Within r2SCAN+rVV10, antiperovskite Sc3InN is found to have a surface energy of the lowest termination of the easiest face of 1.26 J/m² and a work function of the lowest termination of the easiest face of 3.64 eV.
Y2RhSi3 (P6/mmm, hexagonal) was studied in r2SCAN, where its surface energy of the lowest termination of the easiest face equals 1.31 J/m².
Sc5Si6 (Cmmm, orthorhombic) was studied in r2SCAN, where its surface energy of the lowest termination of the easiest face equals 1.01 J/m².
BaIr2Si2 (I4/mmm, tetragonal) was studied in r2SCAN, where its surface energy of the lowest termination of the easiest face equals 0.48 J/m² and its work function of the lowest termination of the easiest face equals 2.34 eV.
BaAuP (P63/mmc, hexagonal) was studied in r2SCAN+rVV10, where its surface energy of the lowest termination of the easiest face equals 0.76 J/m² and its work function of the lowest termination of the easiest face equals 2.90 eV.